Calculated properties

crystal & symmetry & theory & remark & ΔH$_f$ [eV/atom] & observed \\
\hline
Mg2SnGeO6 & R3 & WC & doubtful: it includes the strain energy of another functional's geometry & -2.2 & - \\
orthorhombic HfZr$_3$S$_8$ & Amm2 & PBEsol & - & -1.4 & - \\
Cu2In2SSe3 & C2 & MACE-MPA-0 (machine-learned potential) & - & -0.5 & - \\
hexagonal In$_4$O$_4$SeS & P$\bar{6}$m2 & r2SCAN+rVV10 & doubtful: it includes the strain energy of another functional's geometry & -1.4 & - \\
rhombohedral Sc$_4$InN$_5$ & R$\bar{3}$m & PET-MAD-S 1.6 (machine-learned potential) & - & -1.8 & - \\
trigonal HfMoN$_2$ & P$\bar{3}$m1 & PBEsol & - & -1.1 & - \\
monoclinic InGaPAs & Cm & revPBE+D3(BJ) & - & -0.2 & - \\
Na2CuSbO4 & No. 187 & PBE+D4 & doubtful: it includes the strain energy of another functional's geometry & -1.1 & - \\
Li2NiF5 & C2/c & PBE+U & - & -2.6 & - \\
trigonal Sn$_3$Si$_5$C$_4$Ge$_4$ & P3m1 & MS2 & doubtful: it includes the strain energy of another functional's geometry & 0.5 & - \\
trigonal Sn$_4$TaGe$_3$ & P3m1 & SevenNet-l3i5 (machine-learned potential) & - & 0.4 & - \\
cubic trihafnium tetranitride & I$\bar{4}$3d & PBE & doubtful: it includes the strain energy of another functional's geometry & -1.5 & - \\
GeSiCSn & Cm & r²SCAN & doubtful: it includes the strain energy of another functional's geometry & 0.4 & - \\
rhombohedral LaYSc$_2$O$_6$ & R32 & PBEsol & - & -3.6 & - \\
rhombohedral Au$_4$InGe & R3 & PBEsol & - & 0.0 & - \\
monoclinic GePb$_4$C & Cm & PET-MAD-S 1.6 (machine-learned potential) & - & 0.6 & - \\
trigonal Hg$_3$SeTe$_2$ & P$\bar{3}$m1 & r²SCAN & doubtful: it includes the strain energy of another functional's geometry & 0.0 & - \\
trigonal Cd$_3$HgZn$_2$Se$_6$ & P3m1 & LDA & doubtful: it includes the strain energy of another functional's geometry & -0.5 & - \\
rhombohedral Zn$_2$TeSe & R$\bar{3}$m & PBEsol & doubtful & -0.3 & - \\
Cd4Se3Te & Pmm2 & PBEsol & - & -0.5 & - \\
hexagonal carborundum & P$\bar{6}$m2 & r²SCAN & doubtful: it includes the strain energy of another functional's geometry & 1.1 & SiC (phase not stated): formation enthalpy -65.3 kJ/mol (298 K) \\
Zr$_2$CSe MAX phase & P6$_3$/mmc & PBEsol & - & -1.3 & - \\
awaruite (Ni$_3$Fe) & - & PW91 & - & -0.1 & - \\
tetragonal BaSrPb$_2$O$_6$ & P4/mmm & PBEsol & - & -1.7 & - \\